The C_O–H_i complex in monoclinic hafnia [P21/c, #14] (4-fold Hf-coordinated O site, mean distance 2.20 Å, total magnetic moment 1 μB for q = -2 and 0 μB for q = -3) was studied in HISS (remark: one charge is never the lowest (negative U); the pair isn't bound at some charges; such values missed their lab check), where its relaxation energy (charge -2, from the geometry of charge -3) equals 1.04 eV, its Huang Rhys factor (charge -2, from the geometry of charge -3) equals 28, its effective phonon energy (charge -2, along the -2/-3 configuration coordinate) equals 31 meV, its relaxation energy (charge -3, from the geometry of charge -2) equals 1.05 eV, its Huang Rhys factor (charge -3, from the geometry of charge -2) equals 27 and its effective phonon energy (charge -3, along the -2/-3 configuration coordinate) equals 32 meV.
Within HSE, the P_Si defect in beta-silicon nitride (μ_tot(q = +1) = 0 μB, μ_tot(q = 0) = 1 μB) (remark: one charge is never the lowest (negative U); such values missed their lab check) is found to have a relaxation energy (charge +1, from the geometry of charge 0) of 1.96 eV, a Huang Rhys factor (charge +1, from the geometry of charge 0) of 30, an effective phonon energy (charge +1, along the +1/0 configuration coordinate) of 61 meV, an effective phonon energy (charge 0, along the +1/0 configuration coordinate) of 55 meV and an emission width at 0 K (hole capture at charge 0) of 0.87 eV.
Within HISS, the Se_Si–V_Si complex in c-silicon (μ_tot(q = +1) = 1 μB, μ_tot(q = 0) = 2 μB) (remark: the spin is unsure; such values missed their lab check) is found to have a relaxation energy (charge +1, from the geometry of charge 0) of 0.18 eV, a Huang Rhys factor (charge +1, from the geometry of charge 0) of 13, an effective phonon energy (charge +1, along the +1/0 configuration coordinate) of 14 meV, a relaxation energy (charge 0, from the geometry of charge +1) of 0.30 eV, a Huang Rhys factor (charge 0, from the geometry of charge +1) of 20 and an effective phonon energy (charge 0, along the +1/0 configuration coordinate) of 15 meV.
Within r²SCAN, Pt on Si's site in 4H-SiC [P63mc] (on the hexagonal site of Si, net spin 1 μB at charge +1 and 2 μB at charge 0) (remark: the spin is unsure; such values missed their lab check) is found to have a relaxation energy (charge +1, from the geometry of charge 0) of 0.26 eV, a Huang Rhys factor (charge +1, from the geometry of charge 0) of 4.1, an effective phonon energy (charge +1, along the +1/0 configuration coordinate) of 50 meV, a relaxation energy (charge 0, from the geometry of charge +1) of 0.27 eV, a Huang Rhys factor (charge 0, from the geometry of charge +1) of 4.1 and an effective phonon energy (charge 0, along the +1/0 configuration coordinate) of 54 meV.
Within HSE, Os on Si's site in α-quartz SiO2 [P3221] (net spin 3 μB at charge -1 and 2 μB at charge -2, in a metastable form at charge -1) (remark: such values missed their lab check) is found to have a relaxation energy (charge -1, from the geometry of charge -2) of 1.37 eV, a Huang Rhys factor (charge -1, from the geometry of charge -2) of 57, an effective phonon energy (charge -1, along the -1/-2 configuration coordinate) of 19 meV, a relaxation energy (charge -2, from the geometry of charge -1) of 1.27 eV, a Huang Rhys factor (charge -2, from the geometry of charge -1) of 38 and an effective phonon energy (charge -2, along the -1/-2 configuration coordinate) of 27 meV.
Within DD-r²SCAN, Cu on Ga's site in wurtzite GaN [P63mc] (net spin 3 μB at charge +1 and 2 μB at charge 0) (remark: such values missed their lab check) is found to have a relaxation energy (charge +1, from the geometry of charge 0) of 0.35 eV, a Huang Rhys factor (charge +1, from the geometry of charge 0) of 7.4, an effective phonon energy (charge +1, along the +1/0 configuration coordinate) of 35 meV, a relaxation energy (charge 0, from the geometry of charge +1) of 0.37 eV, a Huang Rhys factor (charge 0, from the geometry of charge +1) of 7.6 and an effective phonon energy (charge 0, along the +1/0 configuration coordinate) of 37 meV.
The V_Ga defect in IGZO [P2/m, #10] (ordered cation arrangement, net magnetization 1 μB (q = -2), 0 μB (q = -3)) was studied in r²SCAN (remark: one charge is never the lowest (negative U); the same atoms are lower as another defect; less sure for a partly filled level; such values missed their lab check), where its relaxation energy (charge -2, from the geometry of charge -3) equals 0.38 eV, its Huang Rhys factor (charge -2, from the geometry of charge -3) equals 8.2, its effective phonon energy (charge -2, along the -2/-3 configuration coordinate) equals 27 meV, its relaxation energy (charge -3, from the geometry of charge -2) equals 0.42 eV, its Huang Rhys factor (charge -3, from the geometry of charge -2) equals 8.9 and its effective phonon energy (charge -3, along the -2/-3 configuration coordinate) equals 31 meV.